{"compound": "O3-CoNaO2", "method": "r2SCAN", "C33 [GPa]": 245.9, "C44 [GPa]": 85.07, "νH": 0.231, "polycrystalline longitudinal sound velocity [km/s]": 7.657, "polycrystalline transverse sound velocity [km/s]": 4.529, "Debye temperature from elastic constants [K]": 710.9}
{"compound": "S8Sn3Zr", "space_group": "R-3m", "method": "PBEsol", "C33 [GPa]": 77.48, "C44 [GPa]": 21.38, "direction-averaged hole mass mh (harmonic mean) [m₀]": 0.873}
{"compound": "β-Cl2Mg", "space_group": "P-3m1", "method": "PBE+rVV10L", "C33 [GPa]": 13.46, "C44 [GPa]": 3.33, "νH": 0.246}
{"compound": "Br4PbSn", "space_group": "R-3m", "method": "rev-vdW-DF2", "C33 [GPa]": 18.19, "C44 [GPa]": 7.18, "νH": 0.305}
{"compound": "ordered Si0.5Ge0.5", "space_group": "P3m1", "method": "PBEsol", "C33 [GPa]": 187.2, "C44 [GPa]": 42.87}
{"compound": "Cl2KTl", "space_group": "P-3m1", "system": "at the lattice parameters of KTlBr2", "method": "RPBE", "C33 [GPa]": 22.91, "C44 [GPa]": 2.37, "νH": 0.284, "polycrystalline longitudinal sound velocity [km/s]": 2.100, "polycrystalline transverse sound velocity [km/s]": 1.154, "Debye temperature from elastic constants [K]": 110.5}
{"compound": "ordered Hf0.5Zr0.5N", "space_group": "P-6m2", "method": "PBE", "C33 [GPa]": 528.3, "C44 [GPa]": 113.5, "νH": 0.251, "polycrystalline longitudinal sound velocity [km/s]": 6.635, "polycrystalline transverse sound velocity [km/s]": 3.827, "Debye temperature from elastic constants [K]": 553.6}
{"compound": "CdTe3Zn2", "space_group": "P3m1", "method": "LDA", "C33 [GPa]": 93.92, "C44 [GPa]": 18.42}